First-principles data

Gd(NO3)(OH)2 (P2_1)
functional: HSE06
theoretical monolayer band gap: 5.92 eV